First-principles data

ErWO4Cl in C2/m was studied in r2SCAN, where its mh* (∥ c) equals 0.56 m_e. BiCoPa2O8 in I-4 was studied in r2SCAN+U, where its effective hole mass parallel to the ab plane equals 0.81 m_e. Rb2Pu3AsO12 in P1 was studied in r2SCAN, where its m*h (5° off [1−10]) equals 2.9 m_e, its m*h (6° off [110]) equals 4.6 m_e and its m* of holes at 8° from the normal to (001) equals 24 m_e. ordered ZnTe0.5Se0.5 in R3m was studied in r2SCAN+rVV10, where its effective hole mass parallel to the ab plane equals 0.33 m_e and its mh* (∥ c) equals 1.9 m_e. Sr2PoO4 in Pbam was studied in r2SCAN, where its hole eff. mass (b direction) equals 1.1 m_e, its hole mass along the a-axis equals 3.6 m_e and its mh* (∥ c) equals 4.6 m_e. RbPmMo2O8 in P-3m1 was studied in r2SCAN, where its effective hole mass parallel to the ab plane equals 4.2 m_e and its mh* (∥ c) equals 5.9 m_e. Within r2SCAN+U, FrMn4O8 in C2/m is found to have a hole eff. mass (b direction) of 0.98 m_e, a hole mass along the a-axis of 1.1 m_e and a hole effective mass perpendicular to the ab plane of 14 m_e. C13H11F6N4P in P21/m was studied in r2SCAN+rVV10, where its hole eff. mass (b direction) equals 2.1 m_e and its mh* (∥ c) equals 2.2 m_e.